Simulation summary

ordered Ge₀.₅Si₂.₅N₄ [No. 6] by GGA-PBE → computed smallest direct gap 4.073 eV
ScLuO₃ [No. 160], uniaxial strain ∥ [0001]: +1.5% by rev-vdW-DF2 → computed smallest direct gap 3.289 eV
beta-SnCsI₃ by PBE0@PBE → computed smallest direct gap 1.739 eV
ordered In₁.₅Ga₀.₅O₃ [No. 146], -3% (0001) biaxial strain by GGA-PBEsol → computed smallest direct gap 1.513 eV
Zn2SnGeN4 [Pc], +1.5% uniaxial strain along [001] by HSE06@PBE → computed smallest direct gap 1.857 eV
AlIn₂Sc₂N₅ [No. 160], +2.4% (0001) biaxial strain by r2SCAN+rVV10 → computed smallest direct gap 2.180 eV
cubic PtK₂Br₆ by PW91 → computed smallest direct gap 0.899 eV
InGa5P3As3 [Pm] by HSE06@PBE → computed smallest direct gap 1.630 eV